At the HSE level, zinc gallate spinel shows a computed band gap of 4.40 eV.
According to DD-r²SCANH with spin-orbit coupling, rhombohedral CdIn4P4S [R3m] has a computed band gap of 1.38 eV.
According to GGA-PBEsol, hexagonal Zr3Nb2Os3 [P6_3/mcm] has a computed band gap of 0.00 eV.
According to DD-RSH-CAM with spin-orbit coupling, monoclinic Ba7Cd2Zn4Hf4O21 [C2/m] has a computed band gap of 3.62 eV.